Simulation summary

* ScHfTi2As2 [I4mm]: r2SCAN d_NN(Ti–Ti) 2.67 Å, distance between the nearest titanium and arsenic atoms 2.71 Å, distance between the nearest hafnium and arsenic atoms 2.75 Å, distance between the nearest scandium and arsenic atoms 2.76 Å
* La7Co2Sn3 [Cmmm, No. 65]: r2SCAN distance between the nearest lanthanum and cobalt atoms 2.48 Å, distance between the nearest lanthanum and tin atoms 3.41 Å
* Ba4CeTh3As8 [R-3m]: r2SCAN+rVV10 distance between the nearest cerium and arsenic atoms 2.98 Å, distance between the nearest thorium and arsenic atoms 3.00 Å, distance between the nearest barium and arsenic atoms 3.32 Å
* Sr2AlMoO6 [I4/mmm, No. 139]: r2SCAN+U distance between the nearest molybdenum and oxygen atoms 1.90 Å, distance between the nearest aluminum and oxygen atoms 1.91 Å, distance between the nearest strontium and oxygen atoms 2.73 Å
* Ba2Ge3 [Cmcm]: r2SCAN d_NN(Ge–Ge) 2.52 Å, distance between the nearest barium and germanium atoms 3.40 Å
* Nd3CBr5 [P-1, No. 2]: r2SCAN+rVV10 d_NN(C–C) 1.40 Å, distance between the nearest neodymium and carbon atoms 2.30 Å, distance between the nearest neodymium and bromine atoms 2.87 Å
* Ca2Ru2Ga [Immm, No. 71]: r2SCAN d_NN(Ru–Ru) 2.37 Å, distance between the nearest ruthenium and gallium atoms 2.56 Å, distance between the nearest calcium and ruthenium atoms 3.10 Å
* ZrNbB3 [Cmcm, No. 63]: r2SCAN d_NN(B–B) 1.84 Å, distance between the nearest niobium and boron atoms 2.43 Å, distance between the nearest zirconium and boron atoms 2.51 Å
* Ag5Ga2Sn [Immm, No. 71]: r2SCAN distance between the nearest silver and gallium atoms 2.67 Å, d_NN(Sn–Sn) 3.05 Å
* K2GeOS2 [C2/m, No. 12]: r2SCAN+rVV10 distance between the nearest germanium and oxygen atoms 1.84 Å, distance between the nearest germanium and sulfur atoms 2.14 Å, distance between the nearest potassium and oxygen atoms 3.05 Å, distance between the nearest potassium and sulfur atoms 3.08 Å
* Sc2Mg2Ag2AuIn [P-4m2, No. 115]: r2SCAN distance between the nearest scandium and silver atoms 2.88 Å, distance between the nearest scandium and gold atoms 2.88 Å, distance between the nearest magnesium and silver atoms 2.89 Å, distance between the nearest magnesium and indium atoms 2.98 Å
* CaLa2HfO6 [R3]: r2SCAN distance between the nearest hafnium and oxygen atoms 2.06 Å, distance between the nearest calcium and oxygen atoms 2.28 Å, distance between the nearest lanthanum and oxygen atoms 2.35 Å
* Pt2AgIn [Cmmm, No. 65]: r2SCAN distance between the nearest platinum and silver atoms 2.84 Å, distance between the nearest platinum and indium atoms 2.84 Å
* NbRh2Pd2 [Cmcm, No. 63]: r2SCAN distance between the nearest niobium and rhodium atoms 2.69 Å, distance between the nearest rhodium and palladium atoms 2.70 Å
* MnFeP2 [P21/m, No. 11]: r2SCAN distance between the nearest iron and phosphorus atoms 2.25 Å, distance between the nearest manganese and phosphorus atoms 2.26 Å
* PbYb2S4 [Pnma, No. 62]: r2SCAN+rVV10 d_NN(S–S) 2.28 Å, distance between the nearest ytterbium and sulfur atoms 2.65 Å, distance between the nearest lead and sulfur atoms 2.73 Å
* La2In [Pnma, No. 62]: r2SCAN distance between the nearest lanthanum and indium atoms 3.28 Å
* KIrGe [P4/nmm, No. 129]: r2SCAN distance between the nearest iridium and germanium atoms 2.46 Å, distance between the nearest potassium and germanium atoms 3.31 Å
* La3Ag3Al [C2/m, No. 12]: r2SCAN distance between the nearest silver and aluminum atoms 2.62 Å, d_NN(Ag–Ag) 2.86 Å, distance between the nearest lanthanum and silver atoms 3.22 Å
* Y7Ir2Te2 [Imm2, No. 44]: r2SCAN distance between the nearest yttrium and iridium atoms 2.86 Å, distance between the nearest yttrium and tellurium atoms 3.13 Å
* BaSrAu10 [Pmmm, No. 47]: r2SCAN d_NN(Au–Au) 2.80 Å, distance between the nearest strontium and gold atoms 3.25 Å, distance between the nearest barium and gold atoms 3.34 Å
* SrGeV2O8 [C2/m]: r2SCAN distance between the nearest vanadium and oxygen atoms 1.65 Å, distance between the nearest germanium and oxygen atoms 1.86 Å, distance between the nearest strontium and oxygen atoms 2.57 Å
* Ag2CuF6 [P21/c, No. 14]: r2SCAN+U distance between the nearest copper and fluorine atoms 1.90 Å, distance between the nearest silver and fluorine atoms 2.09 Å
* stibnite-type BiSbSe3: r2SCAN+rVV10 distance between the nearest antimony and selenium atoms 2.60 Å, distance between the nearest bismuth and selenium atoms 2.78 Å